Simulation summary

| Compound | Symmetry | Method | Lightness in the CIE L*a*b* color space | CIELAB red-green coordinate a* | CIELAB b* (+ yellow, − blue) | C* |
|---|---|---|---|---|---|---|
| hexagonal Co₄UB | P6/mmm | DFT-r2SCAN | 82 | 1 | 1 | 1 |